## Sn4SSe2Te (Cm)
PET-OMat-S (machine-learned potential) results
B0: 29 GPa

## NaLiBa6N2 (P-6m2), +3% biaxial strain in the (0001) plane
RPBE results
DOS near EF (about ±0.2 eV): 0.685 states/eV per atom
energy relative to the unstrained structure: 8.783 meV per atom
average of the two in-plane principal stresses (tension taken as positive): 1.069 GPa

## Ga2AlP3 (Cc), +2.25% uniaxial strain along [001]
GFN1-xTB (tight binding) results
energy relative to the unstrained structure: 3.482 meV per atom
uniaxial normal stress (compression negative): 2.259 GPa

## Si3CGe2 (Imm2), +2% uniaxial strain along [010]
GFN1-xTB (tight binding) results
DOS near EF (about ±0.2 eV): 0.054 states/eV per atom
energy relative to the unstrained structure: 3.288 meV per atom
uniaxial normal stress (compression negative): 2.856 GPa

## In2GaAlS6 (Cm), +1% biaxial strain in the (010) plane
GLLB-SC results
computed lowest direct band-gap energy E_dir: 2.805 eV

## ordered Ge0.5Si2.5N4 (R-3m)
GGA-PBEsol results
heat of formation: -0.9 eV atom⁻¹

## Si2CGe (I-42d), +2% biaxial strain in the (001) plane, other dimensions held
r2SCAN meta-GGA results
remark: doubtful
energy relative to the unstrained structure: 11.35 meV per atom

## Mo2SSe2Te (P3m1), P3m1 order with 23% unlike pairs
r2SCAN+D3(BJ) results
average volume per atom: 21 Å³/atom